When tetragonal Mo<sub>3</sub>Sb<sub>4</sub>AsTe<sub>2</sub> (No. 139) is calculated with HSE06 with spin-orbit coupling, the ΔE<sub>g</sub> (smallest vertical gap minus band gap, HSE06 with SOC) is 0.17 eV and the E<sub>g</sub>(HSE06) − E<sub>g</sub>(HSE06+SOC) is 0.01 eV.
We ran DFT (r2SCAN) on Nb<sub>4</sub>SiC<sub>3</sub> MAX phase(10-11) and found that its surface formation energy is 2.08 J m-2.